- gaseous Mo(PF3)2⁺, sextet, cation of: bis(trifluorophosphine)molybdenum: r2SCAN-D4//ωB97X-D3(BJ) (remark: the doublet is spin-contaminated, so the true gap may differ much; a ground state's spin is unsure) spin-state splitting E_doublet − E_sextet (electronic energies) 0.53 eV
- clean Ge(001)-(2×1) apart from the reaction site, reaction Cl* + H* → HCl(g) (recombinative desorption) at the two atoms of one dimer (Ge-Cl and Ge-H), in-plane supercell area 2.56 nm²: RPBE//r2SCAN+rVV10 (remark: r2SCAN+rVV10 missed its lab check on barriers) energy barrier 1.41 eV, E_a,rev (from adsorbed products) 0.07 eV, effective energy barrier including the desorption step (largest climb from any state to any later state) 1.41 eV
- reaction ScCp2* + AlH(CH3)2Cl* → ScHCp2* + Al(CH3)2Cl* on Al/Sc-terminated Al3Sc(111): r2SCAN+rVV10//rev-vdW-DF2 (remark: the same calculation in rev-vdW-DF2 missed its lab check; the saddle is only one stage's, and another may be higher; DFT didn't follow the whole path) reaction barrier referenced to the separately adsorbed reactants 0.91 eV
- the reaction CH2CC* + O* → CHCC* + OH* on Mo(110): RPBE//rev-vdW-DF2 (remark: not checked against measurements) reaction energy with each species adsorbed separately 0.87 eV
- freestanding (110)-oriented rutile GeO2 (P42/mnm) film 4 cation layers thick, biaxially strained by +2%, no adsorbates: r2SCAN+rVV10 (remark: not checked against measurements; the k-mesh can miss a band edge) electron affinity measured from the bulk E_C to the mean of the two surface vacuum levels 6.40 eV
- amorphous phase of InGaZnO4 (270 K/ps quench), O atom (bonded to 1 In, 1 Ga and 2 Zn at 1.87 to 2.19 Å), undefected host, quenched structure no. 3: r2SCAN with semicore states (remark: such values missed their lab check; a learned potential made the glass) ¹⁷O NMR quadrupolar coupling parameter C_Q -2.05 MHz
- gas-phase dissociative ionization e⁻ + Sn(CH2Ph)Cl3 → SnCl3⁺ + CH2Ph + 2 e⁻: PBE0-D3(BJ)//ωB97X-D3(BJ) (remark: not checked against measurements) thermochemical threshold at 0 K 11.00 eV
- two-atom system of uncharged Ca and Nb in free space, lowest-energy state found, ratio of the interatomic potential to the unscreened nuclear repulsion: scalar-relativistic r2SCAN (remark: not checked against measurements) V(r)/[Z₁Z₂e²/(4πε₀r)] at a separation of 2 Å 0.000156, V(r)/[Z₁Z₂e²/(4πε₀r)] at a separation of 2.2 Å -6.17e-05, V(r)/[Z₁Z₂e²/(4πε₀r)] at a separation of 2.4 Å -0.000200